We ran r²SCAN on the (100) surface of Ag3Al5S9 (space group P1) and found that its γ_surf is 0.2 J/m2.
When TlGeTa2Te2 (space group No. 194) is calculated with r²SCAN+rVV10 (remark: the magnetic order is undecided), the highest magnetic moment on any atom is 0.26 Bohr magnetons, the magnetisation μ0M is 0.00 T, the absolute value of the spin polarization at EF is 0.00 % and the energy of the lowest non-ferromagnetic order relative to the ferromagnetic state is -2.2 meV per magnetic atom.